- Br3HgLi (C2/m, no. 12), biaxially strained by -1% in the (001) plane: CHGNet 0.3.0+D3(BJ) (machine-learned potential) volume 28.2 Å^3/atom
- CuHfMgZn (F-43m, no. 216): WC volume 16.0 Å^3/atom
- Cu2Hf2TaZr3 (I4mm, no. 107): GGA-PBEsol volume 18.8 Å^3/atom
- K2Li2SeTe (P4mm, no. 99): PET-MAD-S 1.6 (machine-learned potential) volume 27.1 Å^3/atom